Boltzmann equation in r2SCAN predicts that stannite silver zinc tin sulfide has a Wigner coherence term as a fraction of the total lattice thermal conductivity at 300 K (r2SCAN, Boltzmann transport) of 9.00 %, a r2SCAN Boltzmann-transport lattice thermal conductivity anisotropy (highest/lowest direction) at 300 K of 1.84, a smallest principal value of the lattice thermal conductivity tensor at 300 K from the Boltzmann transport equation with r²SCAN of 0.87 W/(m K), a mean relative phonon linewidth at 300 K (BTE, r2SCAN) of 4.00 % and a mean phonon thermal conductivity at 300 K calculated with the r2SCAN functional of 1.4 W/(m K). Boltzmann equation in r2SCAN, with S's mass set to 1 gives Au1 S1 Zr3 (No. 63) (temperature: 300, mass of: S, mass: 1.0) (remark: without scattering by electrons; metallic, and in good metals electrons carry most of the heat; the lattice part leaves out scattering by electrons, so may be too high) a directionally averaged κL at 300 K from the r2SCAN phonon BTE with one element's mass altered of 2.68 W/(m K), a largest eigenvalue of κ_lat (r2SCAN, phonon BTE, T = 300 K, one element's mass altered) of 3.18 W/(m K), a r2SCAN BTE phonon thermal conductivity κph in the direction of poorest heat conduction at 300 K, with one element assigned a different mass of 1.96 W/(m K), a lattice thermal conductivity anisotropy κ_max/κ_min at 300 K with one element's mass changed (BTE, r2SCAN) of 1.62, a r2SCAN BTE isotope-pure κph at T = 300 K, averaged over directions, with one element assigned a different mass of 2.73 W/(m K) and a r2SCAN phonon thermal conductivity in the a direction at 300 K from Boltzmann transport theory with one element's mass artificially altered of 2.91 W/(m K). G0W0 from r2SCAN (with r2SCAN's spin-orbit coupling added) gives Ca3Nb2O8 (I41/a) a theoretical Eg^dir (G0W0+SOC) of 5.80 eV and a theoretical G₀W₀+SOC gap difference Eg(direct) − Eg(fundamental) of 0.03 eV. r2SCAN+DMFT at 600 K with no U on the anions gives ordered Zr0.5Ti0.5N (No. 123) a DMFT optical spectral weight below 0.5 eV relative to band theory of 90 %, a visible light transmittance of a 10 nm metal film (DMFT) of 68 %, a DMFT solar absorptance of a flat surface of 25.9 %, a DMFT-calculated linear absorption coefficient for 5000 nm light of 72.9 per μm, a 5000 nm optical reflectivity within DMFT of 97 % and a paramagnetic gap from the DMFT optics calculation of 0.0 eV. HSE06 predicts that Ag1 Al1 S1 Se1 (No. 24) has a theoretical bandgap energy of 2.71 eV. r2SCAN+rVV10 predicts that the (100) surface of Y10Ta4O25 (Pm) (remark: may be polar) has a γ_surf of 1.83 J/m². r2SCAN, with independent particles gives Ca2 La1 N1 (No. 166) a film extinction coefficient at 365 nm of 1.15 and a 365 nm refractive index (RI) of the film of 1.93. G0W0 from r2SCAN predicts that AlTi4N3 (P63/mmc) has an inelastic lifetime τ of 2 eV electrons in the G0W0 approximation of 4.3 fs, a λ_IMFP of electrons at an energy of 2 eV (G0W0) of 0.9 nm, a λ_IMFP of electrons at an energy of 5 eV (G0W0) of 0.3 nm, a τh at 2 eV (G₀W₀) of 6.7 fs and a hole λ_inel (2 eV, G₀W₀) of 2.8 nm. r2SCAN predicts that Au1 Co2 Tm5(112) surface (No. 140) has a workfunction of 2.92 eV. ensemble Monte Carlo (on r2SCAN's valleys corrected by HSE06) predicts that Bi3InSe6 (R3m) has an electron drift mobility in the field direction from Monte Carlo simulation of 390 cm²/(V s). r2SCAN predicts that Ba1 Cl1 N3 (No. 11) has a m*_DOS,e of 1.13 mₑ, a m*_DOS,h of 12.37 mₑ, a minimum interband spacing to the next-higher band over near-edge electron states of 0.40 eV, an electron effective mass in the lightest direction of 0.66 mₑ, a largest principal value of the conduction-band effective mass tensor of 2.13 mₑ and an energy separation between the CBM and the opposite-spin conduction band edge of 0.00 eV. r2SCAN+U predicts that Ca1 Mo1 O3 (No. 62) has a ΔHf of -2.63 eV atom⁻¹. As measured, it has a formation enthalpy of -2.57 eV/atom (298 K). Boltzmann equation in r2SCAN+U gives CaAu2O4 (I41/a) an off-diagonal share of the phonon thermal conductivity at 300 K in an r2SCAN+U BTE calculation of 1.70 %, a κ_lat anisotropy ratio (max/min) at 300 K from BTE calculations using r2SCAN with a Hubbard U correction of 1.09, a r2SCAN+U BTE phonon thermal conductivity κph in the direction of poorest heat conduction at 300 K of 10.98 W/(m K), a r2SCAN+U average phonon linewidth-to-frequency ratio at 300 K of 1.1 % and an average lattice thermal conductivity at 300 K (r2SCAN+U) of 11.32 W/(m K). r2SCAN+rVV10 predicts that Os1 Ru2 V5(114) surface (No. 139) has a workfunction of 4.87 eV. r2SCAN gives Ca1 Lu2 O4 (No. 62) a theoretical bandgap energy of 4.04 eV. r2SCAN gives B4 Ti3 (No. 71) a transport spin polarization (negative if minority spins dominate) of 0.00 %, a minimum plasma frequency over all directions of 3.19 eV, a largest principal value of the plasma frequency tensor of 5.16 eV, a resistivity–MFP product of 14.2 10⁻¹⁶ Ω m², a ρλ figure of merit along the optimum axis of 8.6 10⁻¹⁶ Ω m² and a resistivity × electron MFP, worst axis of 21.5 10⁻¹⁶ Ω m². HSEsol predicts that MgZnTe2 (P-4m2) has a net spin moment of 0.00 μB per atom. r2SCAN predicts that Cd2 Cu1 Ga1 S4 (No. 121) has a cell volume per atom of 21.8 Å³ per atom. r2SCAN gives Au3 O6 Pb1 (No. 12) (remark: the magnetic order is undecided) a net spin moment of 0.08 μB per atom. AMSET without the carriers' screening of phonons (r2SCAN's bands fitted to HSE06's, with spin-orbit coupling) gives chalcostibite CuSbS2 (Pnma) a μn at 600 K from AMSET of 18 cm²/(V s), a (S²σ)_max (n-type, T = 600 K, AMSET) of 33.6 μW/(cm K²), a Seebeck coefficient calculated with AMSET at 600 K and an electron concentration of 10¹⁹ cm⁻³ of -497 uV/K, a peak n-type ZT at 600 K with an assumed lattice thermal conductivity of 1.17, an AMSET electron mobility along the second-best axis at 600 K of 23 cm²/(V s) and an intrinsic electron–polar-phonon scattering rate at 600 K of 130.1 per ps. r2SCAN gives Pd2InTe (P21/c) a hyperbolic window width ΔE of 0.00 eV, a chroma of 4.2, a color coordinate L* of 77, a CIELAB red–green component of 1, a CIE b* of 4 and a plasma energy (minimum over polarisation directions) of 2.48 eV. r2SCAN+rVV10 predicts that the (110) surface of CuHg2AlSe4 (I-4) (remark: perhaps lowered by a distortion) has a γ_surf of 0.58 J/m². G0W0 with spin-orbit coupling gives alpha-Zn2V2O7 (C2/c) a theoretical bandgap energy of 4.85 eV. r2SCAN+rVV10 gives Ag1 Cl4 Cs1 (No. 15) a shear modulus of 5 GPa and a tensile modulus of 15 GPa. r2SCAN, without spin-orbit coupling, over all directions predicts that barium bismuth tantalate (No. 139) has a CBM effective mass of 0.57 mₑ. HSE06, with r2SCAN's spin-orbit correction predicts that beta-germanium disulfide (wavelength: 355, thickness: 2000, diameter: 50, bias: 3, gap: HSE06, bands: semilocal, hole mobility: 10.5) (remark: with an input set by hand) has a theoretical bandgap of the photodiode absorber of 3.47 eV. r2SCAN gives HfZr3O8 (I-42m) a ΔHf of -3.73 eV atom⁻¹. r2SCAN predicts that Cu17 Y2 (No. 166) has a shear modulus of 46.1 GPa and a tensile modulus of 124 GPa. r2SCAN predicts that A15 Ti3Pt(321) surface has a workfunction of 3.60 eV. r2SCAN predicts that Cu2 Hg1 Se1 Si1 Te3 (No. 8) has a mass density of 6.38 g/cm3, a decomposition energy ΔEd (compound minus competing phases) of 26 meV/atom and an atomization energy per atom of 2.97 eV atom⁻¹. Boltzmann equation in r2SCAN+U predicts that manganese orthostannate (No. 95) (remark: without scattering by spins) has a κ_lat anisotropy ratio (max/min) at 300 K from BTE calculations using r2SCAN with a Hubbard U correction of 1.08, a r2SCAN+U BTE phonon thermal conductivity κph in the direction of poorest heat conduction at 300 K of 10.06 W/(m K) and an average lattice thermal conductivity at 300 K from the Boltzmann transport equation with r2SCAN+U of 10.33 W/(m K). HSE06, with r2SCAN's spin-orbit correction predicts that InSe3 (P1) has a theoretical bandgap of the photodiode absorber of 1.39 eV.